Simulation summary

A substitutional fluorine dopant in diamond-cubic Ge was studied in HSE (remark: a charge may not be stable; this method missed its lab check), where its highest stable defect charge state equals 1 e and its lower end of the stable charge-state range equals -3 e.

Within harmonic transition-state theory on r2SCAN+rVV10//rev-vdW-DF2, the dissociation of adsorbed SiHF3 into adsorbed SiF3 and H on W(110) (remark: the same calculation in rev-vdW-DF2 missed its lab check on barriers; it probably has a faster way to split; no saddle was found on the path) is found to have a log10 of the forward rate constant in s⁻¹ at 200 °C of 12.0, a log10 of the forward rate constant in s⁻¹ at 300 °C of 12.3, a log10 of the forward rate constant in s⁻¹ at 400 °C of 12.4, a log10 of the site-normalized backward rate constant in s⁻¹ at unit coverages, 300 °C of -3.6 and a log10 of the reaction probability per gas-surface collision at 300 °C of -0.5.

The reaction GaCl* + 2 F* → Ga vacancy + GaF2Cl(g) at a top Ga atom (originally bonded to 5 F) on GaF3(01-12) at its fivefold site (2.01 nm² cell) was studied in ωB97M-V//r2SCAN+rVV10 (remark: not checked against measurements; a state may be metastable), where its energy cost of releasing the etch product from the surface into the gas phase equals 4.20 eV.

Within rev-vdW-DF2//r2SCAN+rVV10, the reaction [C4H11O3Si]* + Ru(tmm)(CO)3 → [C4H11O3Si]Ru(tmm)(CO)2* + CO (Ru(tmm)(CO)3 = tricarbonyl(trimethylenemethane)ruthenium) at a full inhibitor layer of butyltrihydroxysilane (bound by Si(nBu)(OH)3 → SiC4H11O3* + H*; 2.8 per nm²), less one molecule per cell, on methylated amorphous SiO2 with 2.8 Si-CH3/nm² and 1.4 OH/nm² (model of SiOCH) (supercell area of 1.45 nm²) (remark: not checked against measurements; one patch of a glass that a learned potential made; the slab may have a lower form) is found to have an energy change of reaction from isolated reactants to adsorbed products of 0.81 eV and a ΔEr for non-interacting reactants going to non-interacting products of 0.93 eV.

Within transition-state theory on RPBE//r2SCAN+rVV10, the reaction SiH2Cl* → SiH2* + Cl* (further dissociation; following SiH2Cl2 → SiH2Cl* + Cl*; the grafted Si is bonded to three Cu of the surface) on pristine Cu(111) surface (surface supercell of 0.88 nm²) (remark: not checked against measurements) is found to have a log10 of k in 1/s for the activated step at a temperature of 100 °C of 5.5, a log10 of k in 1/s for the activated step at a temperature of 200 °C of 6.9, a log10 of k in 1/s for the activated step at a temperature of 300 °C of 7.9 and a log10 of k in 1/s for the activated step at a temperature of 400 °C of 8.6.

one Mg atom on free-standing monolayer 1T-HfS2 with one S vacancy in the upper face (at the transition state for passing through) was studied in r2SCAN+rVV10 (remark: the spin state depends on the k-mesh), where its μ_Mg (Hirshfeld) equals 0.00 μB and its net spin moment equals 0 μB.

an O vacancy near the interface of amorphous HfO2 on amorphous InGa3Zn2O8 (0.7 Å into the amorphous InGa3Zn2O8 from interface 1, at a site bonded to 1 Ga + 1 Hf + 1 Zn) was studied in HSE (remark: one site in one model; one charge is only metastable; the glass itself may hold the carrier; a nearby site is lower; a lower state of another sort isn't counted; includes a wider rearrangement of the stack; not converged with the cell's size; a lower structure may be missing; this method missed its lab check), where its (+2/+1) charge transition level above the VBM of amorphous InGa3Zn2O8 equals 3.78 eV, its energy from the +2/+1 transition level up to the amorphous InGa3Zn2O8 CBM equals -0.92 eV, its (+2/+1) charge transition level above the VBM of amorphous HfO2 equals 3.24 eV and its energy from the +2/+1 transition level up to the amorphous HfO2 CBM equals 2.31 eV.

the gas-phase dissociative electron attachment e⁻ + Al(SiMe3)Cl2 → Al(SiMe3)Cl⁻ + Cl was studied in PBE0-D3(BJ)//ωB97X-D3(BJ) (remark: not checked against measurements), where its 0 K thermochemical limit for the reaction equals 3.48 eV.